reaction Ir(EtCp)(cod)* + H* → Ir(cod)* + EtCpH* on Ir(211), EtCpH: 1-ethylcyclopentadiene, cod: 1,5-cyclooctadiene by optB88-vdW//rev-vdW-DF2 (remark: the same calculation in rev-vdW-DF2 missed its lab check; an adsorbate's ring lies on the surface, and has nearly left its metal; the saddle is only one stage's, and another may be higher; the barrier may be far too high, as the path may not begin at the reactant's lowest pose; DFT didn't follow the whole path) -> reaction barrier referenced to the separately adsorbed reactants 1.47 eV